Computed values

With MACE-MPA-0+D3(BJ) (machine-learned potential), we obtain for the point defect S(Sn)⁰ in SnHfS3Se (P3m1) (24-atom cell, from the pure elements) a defect formation energy of 3.13 eV.

Calculations on SnPdAg2 (Pmmn) with PET-MAD-S 1.6 (machine-learned potential) (remark: without LO-TO splitting) yield a top optical phonon of 168 cm-1.